Within r2SCAN, hexagonal Sc3IrIn3Ge2 [P-62m] is found to have an elastic stiffness constant C11 of 168 GPa, an elastic stiffness constant C12 of 66.6 GPa, an elastic stiffness constant C13 of 64.1 GPa, an elastic stiffness constant C33 of 163 GPa and an elastic stiffness constant C44 of 66.5 GPa.
rhombohedral PdCu6Au12 [R-3] was studied in r2SCAN, where its bare plasma frequency ω_pl equals 6.70 eV, its root-mean-square Fermi velocity equals 9.62 ×10⁵ m/s, its product of resistivity and mean free path equals 10.9 ×10⁻¹⁶ Ω m², its ω_p,min equals 6.66 eV, its largest principal value of ω_p equals 6.78 eV and its best-axis ρλ equals 10.7 ×10⁻¹⁶ Ω m².
cubic NiZnP [F-43m] was studied in r2SCAN, where its ε_2^inter(3 eV) equals 15 and its ε_2^inter(5 eV) equals 11.
Y2BeO4 [Pnma] was studied in r2SCAN, where its electron density-of-states effective mass equals 0.55 mₑ, its N_C (300 K) equals 1e+19 per cm³, its energy offset of the second conduction band from the first equals 0.38 eV, its m_h equals 2.7 mₑ, its valence-band density-of-states effective mass equals 3.1 mₑ and its effective valence band density of states (300 K) equals 1.4e+20 per cm³.
Within r2SCAN+rVV10, monoclinic Hg2In2ZrCl6 [C2/m] is found to have an electron effective mass at 6° from the c axis of 0.15 mₑ, an effective mass of electrons along the crystallographic b axis of 1.6 mₑ and an electron effective mass m* along a direction tilted 6° from the reciprocal axis a* of 1.8 mₑ.
orthorhombic YbPdGa [Pnma] was studied in r2SCAN, where its L* (CIELAB colour) equals 81, its CIE a* equals -1, its color parameter b* equals 5 and its C*_ab equals 5.
Within r2SCAN, tetragonal Y2Ni3CuSn4 [P-4m2] is found to have a real relative permittivity (n² − k²) at 633 nm of 0.03 and an ε_2 at 633 nm of 11.
monoclinic Pd8TeSe2 [C2/m] was studied in r2SCAN, where its electronic density of states at the Fermi level N(E_F) equals 0.48 per eV per atom.
Within r2SCAN, monoclinic Rb2LiLa(BO3)2 [P21/c] is found to have a VB1–VB2 splitting of 0.00 eV.
Within r2SCAN, tetragonal YIrIn5 [P4/mmm] is found to have a real relative permittivity (n² − k²) at 633 nm of 0.38 and an ε_2 at 633 nm of 25.
Within r2SCAN, rhombohedral Sr3Ga2(SeO3)6 [R-3c] is found to have a V_zz at the Sr nucleus of -5.71 ×10²¹ V/m², a (V_xx − V_yy)/V_zz at the Sr site of 0.86, an absolute value of the nuclear quadrupole coupling constant of strontium of 42.1 MHz, a highest Sr NQR frequency of 6.58 MHz, a V_zz at the Se nucleus of -36.5 ×10²¹ V/m² and a (V_xx − V_yy)/V_zz at the Se site of 0.15.
Within HSE06, Sr2V(PO4)3 [C2/c] is found to have a calculated energy band gap of 2.18 eV.